First-principles data

Calculations on CuMgZnTe₃ (space group C2/m) with r²SCAN+rVV10 (remark: the magnetic order is undecided) yield a maximum magnetic moment on an individual atom of 0.12 Bohr magnetons, a Js of 0.02 T, an absolute spin polarisation at the Fermi level of 8 % and an energy of the lowest non-ferromagnetic order relative to the ferromagnetic state of 4 meV per magnetic atom.
Calculations on Sc₉Bi₅O₅ (space group C2/m) with r²SCAN+rVV10 yield an atomic volume of 19.4 A^3/atom.
Calculations on KNa₃Ba₄B₂₄Se₄ (space group C2) with r2SCAN meta-GGA yield an atomic volume of 14.9 A^3/atom.
Calculations on TlHfO(AsO4) (space group P21/c) with r2SCAN meta-GGA yield a density of 6.79 g/cm3, an energy above the lowest-energy combination of other phases of -14 meV/atom and a cohesion energy of 5.42 eV/atom.
Calculations on Ba₂Nd₂Mg₂H (space group I4̄) with r²SCAN+rVV10 yield a formation enthalpy of -0.15 eV/atom.
Calculations on a (011̄8)-oriented surface of Sc₂ZrN₂ (space group R3̄m) with r²SCAN+rVV10 yield a work function of 2.60 eV.
With r2SCAN meta-GGA, we obtain for LiY₂CuSe₄ (space group R3m) a bulk elastic modulus of 51 GPa.
With r2SCAN meta-GGA, we obtain for a (110)-oriented surface of Cu₁₆O₇N (space group I4̄3m) (slab: large) a H₂O adsorption energy (r2SCAN) of -0.71 eV, a NH₃ adsorption energy (r2SCAN) of -1.10 eV and an E_ads(H₂O) − E_ads(NH₃) (r2SCAN) of 0.39 eV.
Calculations on KNbSe₂ (space group P6₃/mmc) (start: r²SCAN) with G0W0@r²SCAN yield an energy difference between the lowest direct and fundamental quasiparticle gaps (G₀W₀, r²SCAN starting point) of 0.30 eV.
With r2SCAN meta-GGA, we obtain for TiNbMo (space group P3m1) a magnetic moment per atom of 0.00 Bohr magnetons per atom.
With r²SCAN+rVV10, we obtain for Li₂NdCuOSeS (space group P4/nmm) a density of 5.01 g/cm3 and an energy above the lowest-energy combination of other phases of 60 meV/atom.
Calculations on W4GaB4 (space group Immm) with DFT (PBEsol) yield a shear modulus of elasticity of 54 GPa and a Young modulus of 153 GPa.